1. 4H-SiC, interstitial Ir atom (Ir_{i}), 4H polytype, charge 0, spin 1/2, about C1 symmetry, nucleus: Ir with 3 C at 1.93 to 2.15 Å and 5 Si at 2.14 to 2.60 Å, part of the defect, 1.93 Å from the atom with the most spin: PBEsol on HSE06 geometries Voronoi atomic spin population ρ 0.216 electrons
2. baddeleyite-type HfO2, pair made of Sc at the Hf position and an interstitial Cu atom (Sc_{Hf}–Cu_{i}), charge -1, spin 1/2, about C1 symmetry, nucleus: Hf with 7 O at 2.09 to 2.30 Å and 1 Cu at 2.58 Å, 2.58 Å from the atom with the most spin: r2SCAN on HSE06 geometries (remark: this charge is never the stable one) Voronoi atomic spin population ρ 0.158 electrons